According to MACE-MPA-0 (machine-learned potential), monoclinic BAl<sub>3</sub>N<sub>2</sub>As<sub>2</sub> in Cm has a shear modulus (Hill average) of 46.51 GPa, a Young's modulus (Hill average) of 123.2 GPa, a Poisson's ratio (Hill average) of 0.324, a longitudinal speed of sound in a polycrystal of 6.782 km/s, a transverse speed of sound in a polycrystal of 3.461 km/s and an elastic Debye temperature of 474.4 K.
At the PBEsol level, orthorhombic WTaMo<sub>4</sub> in Cmmm shows a lowest optical phonon at the zone centre (negative if imaginary) of 148.2 cm⁻¹, an electron-phonon coupling constant λ of 0.277 and an electrons' mean free path at 300 K of 16.19 nm.